OH-covered m-HfO2(-111) (terminal hydroxyls: 2.3 nm⁻², bridging hydroxyls: 2.3 nm⁻²), reaction MoO2Cl2 → MoO2Cl* + Cl*, lateral cell area 1.31 nm², under 10 Pa of gas / transition-state theory on optB88-vdW//r2SCAN+rVV10 (remark: r2SCAN+rVV10 missed its lab check on sticking probabilities; no saddle was found; other bonds change too; the product can fall back, so it assumes a further step that takes 1 s) / log10 of the net rate per site in s⁻¹ at 150 °C, ignoring competing reactions 0.2 / log10 of the net rate per site in s⁻¹ at 250 °C, ignoring competing reactions 0.3 / log10 of the net rate per site in s⁻¹ at 350 °C, ignoring competing reactions 0.5 / log10 of the net rate per site in s⁻¹ at 450 °C, ignoring competing reactions -0.2